Simulation summary

Formula & Symmetry & Theory & Volume-normalised absorption cross-section of a small spherical particle in water over 400–700 nm [μm²/μm³] & Volume-normalised absorption cross-section of a small spherical particle in water over 700–1350 nm [μm²/μm³] \\
\hline
TiWZn & P4/nmm & DFT (r2SCAN) & 9.5 & 2.9 \\
Hf2TiPt9 & P4/mmm & DFT (r2SCAN) & 6.8 & 1.9 \\
La3RhAuO & P21/m & DFT (r2SCAN) & 20 & 8.0 \\
LaY2Se3 & P-3m1 & r²SCAN+rVV10 & 48 & 7.7 \\
Sr2AgAu3Al4 & P-4m2 & DFT (r2SCAN) & 25 & 4.9 \\
ScAgSi & Pnma & DFT (r2SCAN) & 14 & 3.1 \\
SnAsSe4 & C2/m & r²SCAN+rVV10 & 6.1 & 5.4 \\
Ti4Rh3Pt2 & C2/m & DFT (r2SCAN) & 9.0 & 4.3 \\
Ti3Nb3Si2 & R32 & DFT (r2SCAN) & 13 & 4.6 \\
ZrTi4Ir5 & P4/mmm & DFT (r2SCAN) & 8.7 & 4.8 \\
MgAg4 & C2/m & DFT (r2SCAN) & 33 & 0.66 \\
Pd6Ag5Te & Immm & DFT (r2SCAN) & 22 & 5.0 \\
Cs3Ag2ZnF9 & P4/mmm & DFT (r2SCAN) & 2.9 & 40 \\
CaPd5Au6 & Cmmm & DFT (r2SCAN) & 19 & 6.3 \\
HfMoAl & Imma & DFT (r2SCAN) & 14 & 4.2 \\
ScRu4Sn6 & I-42m & DFT (r2SCAN) & 10 & 4.3 \\